Na3LiN12 (C2/m) by HSE06+BSE -> binding energy E_bind of the lowest momentum-direct exciton 3.163 eV
CdO (cadmium oxide) (#194), (0001) facet, t_film = 4.7 Å by HSE06+BSE -> binding energy E_bind of the lowest momentum-direct exciton 0.598 eV, energy of the first bright exciton 1.242 eV